Computed values

- amorphous InGaZnO$_{4}$ cooled from the melt at 3 K/ps, Ga atom (bonded to 5 O; 3.71 Å from the defect) at an O vacancy (charge +2; the missing O was bonded to 2 Ga and 1 Zn; nearest metals Ga at 1.9 Å, Ga at 2.0 Å, Zn at 2.7 Å, Zn at 2.8 Å and Zn at 3.2 Å): LAK on r2SCAN geometries (remark: such values missed their lab check; a learned potential made the glass; the sign means little, as η is near 1) ⁷¹Ga quadrupolar coupling constant C_Q 15.7 MHz
- amorphous mixed oxide of indium, gallium and zinc in the atomic proportions 1:3:2, Ga atom (bonded to 5 O; to 4 O without the defect; 3.05 Å from the defect) at interstitial H (charge -1; as a hydroxyl; nearest metals Ga at 2.4 Å, Ga at 2.4 Å, In at 2.6 Å, In at 2.6 Å and Ga at 3.0 Å): LAK on r2SCAN geometries (remark: such values missed their lab check; a learned potential made the glass; it may ionize in a larger cell; metals trap two of the electrons, and in HSE06 such forms are almost never as stable as charge +1) ⁷¹Ga quadrupolar coupling constant C_Q 21.8 MHz
- glassy Ga$_{2}$O$_{3}$, Ga atom (bonded to 4 O; 3.91 Å from the defect) at interstitial H (charge -1; as a hydroxyl; nearest metals Ga at 2.0 Å, Ga at 2.5 Å, Ga at 2.5 Å, Ga at 3.1 Å and Ga at 3.7 Å): HSE06 on r2SCAN geometries (remark: such values missed their lab check; a learned potential made the glass; metals trap two of the electrons, and in HSE06 such forms are almost never as stable as charge +1) ⁷¹Ga quadrupolar coupling constant C_Q -20.1 MHz
- amorphous In-Ga-Zn oxide (In:Ga:Zn = 1:2:1), Ga atom (bonded to 4 O; 3.87 Å from the defect) at an O vacancy (charge 0; the missing O was bonded to 1 In and 2 Ga; nearest metals Ga at 1.4 Å, In at 1.7 Å, Ga at 2.9 Å, Zn at 3.3 Å and Ga at 3.4 Å): HSE06 on r2SCAN geometries (remark: such values missed their lab check; a learned potential made the glass) ⁷¹Ga quadrupolar coupling constant C_Q -37.1 MHz
- a-In-Ga-O (cation ratio In:Ga = 1:1), Ga atom (bonded to 4 O; 2.37 Å from the defect) at interstitial H (charge +1; as a hydroxyl; nearest metals Ga at 2.4 Å, In at 2.7 Å, Ga at 2.8 Å, In at 2.9 Å and In at 3.1 Å): r2SCAN (remark: such values missed their lab check; a learned potential made the glass; includes a lasting rearrangement of the glass) ⁷¹Ga quadrupolar coupling constant C_Q 17.6 MHz, quadrupolar asymmetry parameter η$_{Q}$ 0.74
- a-In-Ga-O (cation ratio In:Ga = 1:5), Ga atom (bonded to 5 O; 3.23 Å from the defect) at an O vacancy holding two H (charge +2; as one H on metal and a hydroxyl; the missing O was bonded to 1 In and 3 Ga; nearest metals Ga at 1.9 Å, Ga at 2.2 Å, Ga at 2.3 Å, In at 2.5 Å and Ga at 3.6 Å): LAK on r2SCAN geometries (remark: such values missed their lab check; a learned potential made the glass) ⁷¹Ga quadrupolar coupling constant C_Q -7.8 MHz
- amorphous mixed oxide of indium, gallium and zinc in the atomic proportions 2:1:1, Ga atom (bonded to 5 O; 2.68 Å from the defect) at interstitial H (charge -1; as a hydroxyl; nearest metals Zn at 2.5 Å, Zn at 2.6 Å, Ga at 2.7 Å, In at 2.8 Å and Ga at 3.0 Å): HSE06 on r2SCAN geometries (remark: such values missed their lab check; a learned potential made the glass; the structure isn't a minimum in HSE06; metals trap two of the electrons, and in HSE06 such forms are almost never as stable as charge +1; includes a lasting rearrangement of the glass) ⁷¹Ga quadrupolar coupling constant C_Q 17.9 MHz